4H-silicon carbide (P63mc), complex of Si-site Mg and C-site O (Mg_{Si}–O_{C}), 4H polytype, charge -1, spin 1/2, on the hexagonal site of C and the quasi-cubic site of Si, about Cs symmetry, nucleus: C with 4 Si at 1.88 to 1.90 Å, 3.57 Å from the atom with the most spin by r2SCAN on HSE06 geometries -> net spin on the atom (in its Voronoi cell) 0.003 electrons
α-alumina, complex of Al-site Ga and Cu in an interstitial position (Ga_{Al}–Cu_{i}), charge +2, spin 1/2, about C1 symmetry, nucleus: O with 4 Al at 1.89 to 2.07 Å and 1 Cu at 2.04 Å, 2.04 Å from the atom with the most spin by PBEsol on HSE06 geometries -> isotropic ¹⁷O hyperfine coupling a -3.60 MHz, axial ¹⁷O hyperfine coupling b (A∥ = a + 2b) -4.67 MHz, quadrupole coupling eQVzz/h of ¹⁷O 2.03 MHz, net spin on the atom (in its Voronoi cell) 0.021 electrons
monoclinic HfO2 (P21/c), Nb on Hf's site next to Sr on Hf's site, charge 0, spin 1/2, about C1 symmetry, nucleus: Hf with 7 O at 1.97 to 2.41 Å, 2.09 Å from the atom with the most spin by DD-PBE0 on HSE06 geometries (remark: this charge is never the stable one) -> net spin on the atom (in its Voronoi cell) -0.013 electrons
reaction Ni(dmap)* → Ni* + dmap* on Ni/Si-terminated NiSi(111) precovered with 10.4 O per nm², 1.16 nm² cell, dmap: 1-dimethylamino-2-propoxide by harmonic transition-state theory on optB88-vdW//rev-vdW-DF2 (remark: the same calculation in rev-vdW-DF2 missed its lab check on clean surfaces' barriers; the surface itself rearranges; the layer rearranges into a lower form than its reference; an adsorbed atom has sunk below the surface; the layer has a lower arrangement that the search missed; the search may have missed a lower arrangement of the layer; may include a further rebuilding of the surface; only an estimate, as no saddle converged; may be too fast, as any rise to the separated fragments isn't counted) -> log10 of the backward rate constant in s⁻¹ (300 °C, per site at unit coverages) 3.0